DFT results

r²SCAN gives Tl₆PoO₁₂ (R3̄) a density of states at the Fermi energy of 0.030 per eV per atom.
r²SCAN predicts that ZrPtAu (Cmcm) has a density of states at the Fermi energy of 0.33 per eV per atom.